1. Tl₂SiO₃ (C2/m, monoclinic): r2SCAN+rVV10 mass density 7.63 g/cm³, decomposition energy ΔEd (compound minus competing phases) 114 meV/atom, atomisation energy per atom 4.85 eV/atom
2. Li₂ZnS₂ (P4̄m2, tetragonal): r2SCAN+rVV10 mass density 2.72 g/cm³, atomisation energy per atom 3.47 eV/atom